* SbNbS4 [P-6m2], under biaxial strain of +1% in the (0001) plane: PBE+D3(BJ) electronic density of states near the Fermi level (within about 0.2 eV) 0.675 states/eV per atom
* ScLuTi2O6 [P-3m1]: WC electronic density of states near the Fermi level (within about 0.2 eV) 0.488 states/eV per atom, near-EF spin polarization 46.33 %, largest atomic spin magnetic moment 0.271 μ_B
* CuCdAsBr, two-dimensional crystal, at the lattice parameters of CuZnAsBr: PBEsol+SOC electronic density of states near the Fermi level (within about 0.2 eV) 0.239 states/eV per atom
* TaWMo2P4 [Amm2]: r2SCAN electronic density of states near the Fermi level (within about 0.2 eV) 0.444 states/eV per atom